[r2SCAN] Ta2AlC in P6_3/mmc, single additional In atom, on an Al site, having kicked out the Al atom: local magnetic moment on In = 0 μB, V_rel = 17.3 Å³, d_min(In-Ta) = 2.88 Å, d_min(In-Al) = 3.05 Å